Simulation summary

Formula & Space group & Theory & Result & observed \\
\hline
BaCaZnO$_{3}$ & Cmcm, No. 63 & r²SCAN & rate of change of the band gap with pressure 73.3 meV/GPa; computed band-gap deformation potential dE_g/d ln V -4.54 eV; computed direct-gap volume deformation potential a$_{V}$ -4.54 eV; bulk modulus B 61.9 GPa & - \\
gamma-NaAlO$_{2}$ & - & r²SCAN & ΔH$_{f}$ -2.8 eV per atom & NaAlO2 (Pna21): formation enthalpy = -1133 kJ/mol (298 K) \\
Ca$_{2}$ScRh$_{5}$Ge$_{2}$ & P4/mbm, No. 127 & r²SCAN & interband ε$_{2}$ at 3 eV 8.5; interband ε$_{2}$ at 5 eV 8.5 & - \\
LiFeF$_{3}$ & P2$_{1}$/m, No. 11 & r2SCAN+U & maximum spin moment within an atomic sphere 3.45 Bohr magnetons; average spin splitting in the highest 1 eV of occupied states 0.000 eV; mean spin-splitting energy over the first 1 eV of the unoccupied bands 0.004 eV; altermagnetic stabilisation energy, min E$_{other}$ − min E$_{AM}$ 0.0 meV per magnetic atom & - \\
PaNI & R$\bar{3}$m, No. 166 & r2SCAN+rVV10 & n(Pa 6d) per atom summed over filled states 2.0; barycentre of the filled part of the Pa 6d band referenced to the valence band edge E$_{v}$ -4.17 eV; n(Pa 5f) per atom summed over filled states 1.6; barycentre of the filled part of the Pa 5f band referenced to the valence band edge E$_{v}$ -1.88 eV; n(N 2p) per atom summed over filled states 3.7; barycentre of the filled part of the N 2p band referenced to the valence band edge E$_{v}$ -3.98 eV & - \\
Y$_{3}$Ni$_{2}$Sn$_{4}$ & C2/m, No. 12 & r²SCAN & n(Y 4d) per atom summed over filled states 2.1; mean energy of the filled yttrium 4d states measured from the Fermi level -2.28 eV; n(Ni 3d) per atom summed over filled states 8.9; mean energy of the filled nickel 3d states measured from the Fermi level -1.80 eV; n(Sn 5s) per atom summed over filled states 1.4; mean energy of the filled tin 5s states measured from the Fermi level -7.77 eV & - \\
TiNi$_{15}$Si$_{4}$ & P4/mmm, No. 123 & r²SCAN & interband ε$_{2}$ at 3 eV 13; interband ε$_{2}$ at 5 eV 8.3 & - \\
Na$_{2}$Pb$_{3}$HfS$_{6}$ & C2/m, No. 12 & r²SCAN & average volume per atom 24 Å3/atom & - \\